At the SevenNet-0 (machine-learned potential) level, Ba2RuCoO6 (space group Fm-3m, No. 225) (remark: without LO-TO splitting) shows a highest phonon wavenumber at q = 0 (without LO–TO splitting) of 534 cm⁻¹. According to MACE-MPA-0 (machine-learned potential), RuCo4Al5 (space group Cmmm) (remark: without LO-TO splitting) has a highest phonon wavenumber at q = 0 (without LO–TO splitting) of 389 cm⁻¹. At the MACE-MPA-0 (machine-learned potential) level, Mg3Mn3Se2Te4 (space group P3m1, No. 156) (remark: without LO-TO splitting) shows a highest phonon wavenumber at q = 0 (without LO–TO splitting) of 280 cm⁻¹. At the HSE06 level, Ta4Ni3 (space group P6/mmm, No. 191) (remark: without LO-TO splitting) shows a highest phonon wavenumber at q = 0 (without LO–TO splitting) of 330 cm⁻¹. According to PET-OMat-S+D3(BJ) (machine-learned potential), ordered Cd0.5Mg0.5Se0.5Te0.5 (space group R3m, No. 160) (remark: without LO-TO splitting) has a highest phonon wavenumber at q = 0 (without LO–TO splitting) of 252 cm⁻¹. At the r²SCAN+D3(BJ) level, C10H14O4Pt (space group P-1, No. 2) (remark: without LO-TO splitting) shows a highest phonon wavenumber at q = 0 (without LO–TO splitting) of 3199 cm⁻¹. At the PBEsol level, YbAu2 (space group P6/mmm, No. 191) (remark: without LO-TO splitting) shows a highest phonon wavenumber at q = 0 (without LO–TO splitting) of 146 cm⁻¹. According to PET-OMat-S (machine-learned potential), Si6Sn5 (space group C2/c, No. 15) (remark: without LO-TO splitting) has a highest phonon wavenumber at q = 0 (without LO–TO splitting) of 351 cm⁻¹. According to MACE-MPA-0 (machine-learned potential), Pb3NiO4 (space group R-3c, No. 167) (remark: without LO-TO splitting) has a highest phonon wavenumber at q = 0 (without LO–TO splitting) of 498 cm⁻¹. According to MACE-MPA-0 (machine-learned potential), ordered Ge0.8Sn0.2S0.8Te0.2 (space group R3m, No. 160) (remark: doubtful: it relaxed to a cell whose proportions differ from the given one's by over 8%; without LO-TO splitting) has a highest phonon wavenumber at q = 0 (without LO–TO splitting) of 253 cm⁻¹. At the GFN1-xTB (tight binding) level, Ge7Si (space group P-4m2) (+2% uniaxial strain along [100]) (remark: without LO-TO splitting) shows a highest phonon wavenumber at q = 0 (without LO–TO splitting) of 310 cm⁻¹. At the PET-OMat-S (machine-learned potential) level, MoIr2Co (space group Ama2) (remark: without LO-TO splitting) shows a highest phonon wavenumber at q = 0 (without LO–TO splitting) of 223 cm⁻¹.